Within RPBE at r2SCAN's lattice, carbon substituting for oxygen neighboring zinc substituting for aluminum in alpha-aluminum(III) oxide (space group R-3c) (charge state +1, C1 symmetry) is found to have an average C–O bond length over 2 bonds to the defect C of 1.555 Å.